formula, system, functional, remark, electron affinity χ [eV]
tin disulfide (SnS2), "atomically thin sheet, at the lattice parameters of PtS2", PBEsol, -, 5.1
boron antimonide (BSb), "atomically thin sheet, strained +2% along both in-plane axes", LDA, -, 4.5
WS2, "sheet, +0.8% uniaxial strain in its plane, at right angles to a shortest lattice vector", HSE06@PBE, -, 3.6
SnSc2Se4, atomically thin sheet, HSE06, doubtful, 4.7
zirconium nitride chloride (ZrNCl), "atomically thin sheet, uniaxial strain ε_yy = -1.5%, y in-plane and ⊥ shortest lattice vector", PBEsol, -, 4.7
SnPtSe4, "sheet, -1.2% uniaxial strain in its plane, at right angles to a shortest lattice vector", PBE0@PBE, -, 4.2
BO2N, atomically thin sheet, LDA, doubtful, 7.5
GeInSbSe4, atomically thin sheet, HSE06@PBE, doubtful, 4.9
Ga2Se2Te, "atomically thin sheet, at the lattice parameters of Sb2Se2Te", r²SCAN, doubtful, 6.2
GeSnS4, "sheet, on the lattice of GeSnSe4", PBE, -, 5.9
bismuth chloride (BiCl3), atomically thin sheet, rSCAN, -, 4.2
NbWReS6, "sheet, +1.2% biaxial strain in its plane", PBE, -, 4.6
WSeTe, "atomically thin sheet, strained +0.5% along both in-plane axes", LDA, doubtful, 4.1
cadmium iodide (CdI2), "atomically thin sheet, strained +1.6% along both in-plane axes", LDA, -, 4.1
SnSe2, "sheet, on the lattice of SnS2", HSEsol, -, 4.9
Ge2AsP, "atomically thin sheet, strained +4.5% along both in-plane axes", PBE, doubtful, 4.3
ScSbSe2Te, "atomically thin sheet, strained +0.5% along both in-plane axes", rSCAN, doubtful, 5.0
zirconium diselenide (ZrSe2), "atomically thin sheet, uniaxial strain ε_yy = +3%, y in-plane and ⊥ shortest lattice vector", HSE06@PBE, -, 4.7
InBiSb4Se6Te3, "atomically thin sheet, strained +1.2% along both in-plane axes", PBEsol, doubtful, 4.8
BiSbSe3, sheet, HSE06, doubtful, 4.8
BiScSTe2, "atomically thin sheet, strained +2% along both in-plane axes", PBE, doubtful, 5.2
zirconium disulfide (ZrS2), atomically thin sheet, LDA, -, 5.5
GeSb2SeTe3, sheet, PBE, doubtful, 4.1
MoSSe, sheet, PBEsol, doubtful, 4.3